Computed values

compound	space group	case	method	volume [Å³ per atom]
LuAgSn	P-62m, hexagonal	-	PET-OMAD-S (machine-learned potential)	21.9
Zr4CAs4	I4/mmm, tetragonal	biaxially strained by +4.5% in the (001) plane	DFT (PBEsol)	26.6
Cu4In3AlO8	P2/m, monoclinic	[001] axis strained uniaxially by +0.5%	r2SCAN meta-GGA	12.8
Pt3Cu	Pmmm	-	EAM (force field)	13.9